DFT results

DFT-r2SCAN run on SnGePb (P3m1) (remark: without LO-TO splitting) finished: maximum zone-center phonon frequency (no LO-TO splitting) = 213 cm^-1
SCAN run on lanthanum palladium platinum silicide (La4PdPtSi6) (No. 5) finished: electronic density of states near the Fermi level (within about 0.4 eV) = 0.439 states/eV per atom
DFT-r2SCAN run on gallium aluminum nitride (Ga5AlN6) (No. 65), biaxial ε∥ = -2%, (001) plane finished: E(ε) − E(0) = 9.732 meV/atom, average in-plane stress (tensile positive) = -8.878 GPa
TPSS run on Al2CuSe3Br (No. 8) (remark: doubtful: it includes the strain energy of another functional's geometry) finished: ΔHf = -0.76 eV/atom
DFT-HSE06 run on Pb2F2ClBr (No. 99) finished: calculated smallest direct gap = 4.066 eV
DFT-PBEsol run on TiPtAl (P63/mmc), +1.2% uniaxial strain along [11-20] (remark: without LO-TO splitting) finished: maximum zone-center phonon frequency (no LO-TO splitting) = 340 cm^-1
DFT-HSE06 run on indium bismuth antimonide (In4Bi3Sb) (No. 107) finished: volume = 30.2 Å³/atom
DFT-PBEsol run on diiron boride (No. 12) (remark: without LO-TO splitting) finished: maximum zone-center phonon frequency (no LO-TO splitting) = 703 cm^-1